r²SCAN+D4 run on triclinic P14 S6 [No. 1] finished: magnetization M = 0.0 μ_B/atom
r2SCAN meta-GGA run on hexagonal O2 S2 Y2 Zr1 [No. 194] finished: magnetization M = 0.0 μ_B/atom
DFT (PBE) run on tetragonal Eu1 Pb1 [No. 123] finished: magnetization M = 0.0 μ_B/atom
r²SCAN+rVV10 run on trigonal Co2 K1 O4 Sc1 [No. 164] finished: magnetization M = 0.0 μ_B/atom
r²SCAN+rVV10 run on Tl2CdF4 [P-3m1] finished: magnetization M = 0.0 μ_B/atom
r2SCAN meta-GGA run on tetragonal Be3 Ir1 [No. 139] finished: magnetization M = 0.0 μ_B/atom
r²SCAN+U run on Ba4Fe3O10 [Cmce] (remark: the magnetic order is undecided) finished: magnetization M = 0.7 μ_B/atom
DFT (PBE) run on YRhTe [F-43m] finished: magnetization M = 0.0 μ_B/atom
r2SCAN meta-GGA run on LiCa2Cd2Tl [Cmcm] finished: magnetization M = 0.0 μ_B/atom
r2SCAN meta-GGA run on monoclinic Lu2 Mg1 O6 Ti1 [No. 14] finished: magnetization M = 0.0 μ_B/atom
r²SCAN+U+rVV10 run on orthorhombic perovskite NaVF3 finished: magnetization M = 0.0 μ_B/atom
r²SCAN+rVV10 run on RbMn3CrO8 [R3m] finished: magnetization M = 0.0 μ_B/atom
r²SCAN+rVV10 run on cubic Ba2 Na1 Sb1 [No. 225] finished: magnetization M = 0.0 μ_B/atom
r²SCAN+rVV10 run on trigonal Ge1 N1 [No. 164] finished: magnetization M = 0.0 μ_B/atom
r²SCAN+rVV10 run on triclinic tin(II) thiocyanate [No. 2] finished: magnetization M = 0.0 μ_B/atom
r2SCAN meta-GGA run on orthorhombic LiS·H2O [No. 71] finished: magnetization M = 0.0 μ_B/atom